DFT results

Task: estimate the DFT (PBEsol) result for ordered Mg0.6Zn0.4O (100) [C2/m, No. 12] (8.6 Å film).
Answer: work function 5.1 eV

Q: What does DFT-LDA give for CsCl-type YIr (110) (9.6 Å film) (remark: doubtful: it includes the strain energy of another functional's geometry)?
A: The surface energy per unit area is 1.9 J/m2.

Task: estimate the PET-OMat-S (machine-learned potential) result for ordered Sn0.25Ge0.75 (10-10) [P-3m1, No. 164] (10.8 Å film, hydrogen-capped).
Answer: γ (relative to bulk and molecular H2) 0.231 J/m2

Task: estimate the PET-OMAD-S (machine-learned potential) result for CsCl-type RuSi [Pm-3m, No. 221].
Answer: ΔEf -0.7 eV/atom
Experiment gives RuSi (phase not stated) a formation enthalpy of -67 kJ/mol (298 K).

Task: estimate the DFT (PBE) result for a film with its surfaces parallel to the (11-20) planes of VN (about 8 Å thick) (remark: doubtful).
Answer: work function 4.1 eV

Q: What does DFT (PBE) give for B1 CdS (001) (16.2 Å film)?
A: The IP is 5.1 eV.
In experiments on CdS (P63mc), the ionisation energy is 7.21 eV.

Q: What does DFT (PBE) give for CuInSe2 (100) [Pmn2_1, No. 31] (6.2 Å film)?
A: The computed energy band gap is 0.6 eV.
Experiment gives bulk CuInSe2 (phase not stated) a band gap of 1.01 eV (300 K, slightly Cu-poor, about 23% Cu).

Task: estimate the MACE-MPA-0 (machine-learned potential) result for CsTlP2S6 (100) [Imm2, No. 44] (7.1 Å film).
Answer: surface energy per unit area 0.1 J/m2

Q: What does DFT (PBE) give for orthorhombic NiGe (100) (5.3 Å film)?
A: The N(E) within ~0.2 eV of EF is 0.624 states/eV per atom.

Q: What does optB88-vdW give for the (110) surface of BaSrO2 [P4/mmm] (8.2 Å film)?
A: The computed direct gap Eg,dir is 1.789 eV.

Q: What does DFT-LDA give for neutral interstitial H (H_i) in eskolaite (Cr2O3) (40-atom cell)?
A: The total magnetization of the cell is 1 μB and the largest single-site spin moment (m_max) is 2.832 μB.

Task: estimate the DFT (PBEsol) result for NiAs-type NiBi (11-20) [P6_3/mmc, No. 194] (6.2 Å film).
Answer: work function 4.4 eV